When gaseous Ir(acac)(cod) (name: (acetylacetonato)(1,5-cyclooctadiene)iridium) is calculated with G0W0@ωB97X-D3(BJ)//ωB97X-D3(BJ) (remark: not checked against measurements), the binding energy of the occupied level numbered 13 from the HOMO, degenerate sets counted once is 12.5 eV, the binding energy of the occupied level numbered 14 from the HOMO, degenerate sets counted once is 12.5 eV, the binding energy of the occupied level numbered 15 from the HOMO, degenerate sets counted once is 13.1 eV, the binding energy of the occupied level numbered 16 from the HOMO, degenerate sets counted once is 13.5 eV, the binding energy of the occupied level numbered 17 from the HOMO, degenerate sets counted once is 13.8 eV and the binding energy of the occupied level numbered 18 from the HOMO, degenerate sets counted once is 14.2 eV.

We ran G0W0@ωB97X-D3(BJ)//ωB97X-D3(BJ) on gaseous Sc(MeCp) (name: (methylcyclopentadienyl)scandium) (remark: not checked against measurements) and found that its binding energy of the occupied level numbered 13 from the HOMO, degenerate sets counted once is 18.0 eV, its binding energy of the occupied level numbered 14 from the HOMO, degenerate sets counted once is 21.3 eV, its binding energy of the occupied level numbered 15 from the HOMO, degenerate sets counted once is 22.3 eV, its binding energy of the occupied level numbered 16 from the HOMO, degenerate sets counted once is 23.8 eV, its binding energy of the occupied level numbered 17 from the HOMO, degenerate sets counted once is 26.8 eV and its binding energy of the occupied level numbered 18 from the HOMO, degenerate sets counted once is 36.4 eV.

We ran G0W0@ωB97X-D3(BJ)//ωB97X-D3(BJ) on gaseous P(OH)(OiPr)2 (name: hydroxydiisopropoxyphosphine) and found that its binding energy of the occupied level numbered 13 from the HOMO, degenerate sets counted once is 14.6 eV, its binding energy of the occupied level numbered 14 from the HOMO, degenerate sets counted once is 15.1 eV, its binding energy of the occupied level numbered 15 from the HOMO, degenerate sets counted once is 15.8 eV, its binding energy of the occupied level numbered 16 from the HOMO, degenerate sets counted once is 17.3 eV, its binding energy of the occupied level numbered 17 from the HOMO, degenerate sets counted once is 17.9 eV and its binding energy of the occupied level numbered 18 from the HOMO, degenerate sets counted once is 19.3 eV.

We ran G0W0@ωB97X-D3(BJ)//ωB97X-D3(BJ) on gaseous HfMe(NMe2)2 (name: bis(dimethylamido)(methyl)hafnium) (remark: not checked against measurements) and found that its binding energy of the occupied level numbered 13 from the HOMO, degenerate sets counted once is 15.4 eV, its binding energy of the occupied level numbered 14 from the HOMO, degenerate sets counted once is 15.5 eV, its binding energy of the occupied level numbered 15 from the HOMO, degenerate sets counted once is 16.0 eV, its binding energy of the occupied level numbered 16 from the HOMO, degenerate sets counted once is 19.9 eV, its binding energy of the occupied level numbered 17 from the HOMO, degenerate sets counted once is 21.0 eV and its binding energy of the occupied level numbered 18 from the HOMO, degenerate sets counted once is 22.8 eV.

We ran G0W0@ωB97X-D3(BJ)//ωB97X-D3(BJ) on gaseous 1,4-C6H4(NH2)2 (name: 1,4-diaminobenzene) and found that its binding energy of the occupied level numbered 13 from the HOMO, degenerate sets counted once is 17.4 eV, its binding energy of the occupied level numbered 14 from the HOMO, degenerate sets counted once is 19.2 eV and its binding energy of the occupied level numbered 15 from the HOMO, degenerate sets counted once is 20.0 eV.

When gaseous YPhCl2 (name: dichloro(phenyl)yttrium) is calculated with G0W0@ωB97X-D3(BJ)//ωB97X-D3(BJ) (remark: not checked against measurements), the binding energy of the occupied level numbered 13 from the HOMO, degenerate sets counted once is 16.0 eV, the binding energy of the occupied level numbered 14 from the HOMO, degenerate sets counted once is 17.6 eV, the binding energy of the occupied level numbered 15 from the HOMO, degenerate sets counted once is 19.6 eV, the binding energy of the occupied level numbered 16 from the HOMO, degenerate sets counted once is 20.1 eV, the binding energy of the occupied level numbered 17 from the HOMO, degenerate sets counted once is 23.6 eV and the binding energy of the occupied level numbered 18 from the HOMO, degenerate sets counted once is 23.8 eV.

We ran G0W0@ωB97X-D3(BJ)//ωB97X-D3(BJ) on gaseous SiPhF2 (name: difluoro(phenyl)silicon) (remark: not checked against measurements) and found that its binding energy of the occupied level numbered 13 from the HOMO, degenerate sets counted once is 15.6 eV, its binding energy of the occupied level numbered 14 from the HOMO, degenerate sets counted once is 16.0 eV, its binding energy of the occupied level numbered 15 from the HOMO, degenerate sets counted once is 16.1 eV, its binding energy of the occupied level numbered 16 from the HOMO, degenerate sets counted once is 16.2 eV, its binding energy of the occupied level numbered 17 from the HOMO, degenerate sets counted once is 16.5 eV and its binding energy of the occupied level numbered 18 from the HOMO, degenerate sets counted once is 17.3 eV.

When gaseous Ta(NEt)Br3 (name: tribromo(ethylimido)tantalum) is calculated with G0W0@ωB97X-D3(BJ)//ωB97X-D3(BJ) (remark: not checked against measurements), the binding energy of the occupied level numbered 13 from the HOMO, degenerate sets counted once is 19.9 eV, the binding energy of the occupied level numbered 14 from the HOMO, degenerate sets counted once is 23.2 eV, the binding energy of the occupied level numbered 15 from the HOMO, degenerate sets counted once is 23.8 eV and the binding energy of the occupied level numbered 16 from the HOMO, degenerate sets counted once is 26.6 eV.

When gaseous SiMe2(OtBu) (name: (tert-butoxo)dimethylsilicon) is calculated with G0W0@ωB97X-D3(BJ)//ωB97X-D3(BJ) (remark: not checked against measurements), the binding energy of the occupied level numbered 13 from the HOMO, degenerate sets counted once is 14.8 eV, the binding energy of the occupied level numbered 14 from the HOMO, degenerate sets counted once is 15.6 eV, the binding energy of the occupied level numbered 15 from the HOMO, degenerate sets counted once is 16.5 eV, the binding energy of the occupied level numbered 16 from the HOMO, degenerate sets counted once is 19.0 eV, the binding energy of the occupied level numbered 17 from the HOMO, degenerate sets counted once is 22.0 eV and the binding energy of the occupied level numbered 18 from the HOMO, degenerate sets counted once is 22.5 eV.

When gaseous RhHF2 (name: difluorohydridorhodium) is calculated with G0W0@ωB97X-D3(BJ)//ωB97X-D3(BJ) (remark: not checked against measurements), the binding energy of the occupied level numbered 13 from the HOMO, degenerate sets counted once is 16.2 eV, the binding energy of the occupied level numbered 14 from the HOMO, degenerate sets counted once is 16.4 eV, the binding energy of the occupied level numbered 15 from the HOMO, degenerate sets counted once is 16.9 eV, the binding energy of the occupied level numbered 16 from the HOMO, degenerate sets counted once is 17.3 eV, the binding energy of the occupied level numbered 17 from the HOMO, degenerate sets counted once is 35.4 eV and the binding energy of the occupied level numbered 18 from the HOMO, degenerate sets counted once is 36.1 eV.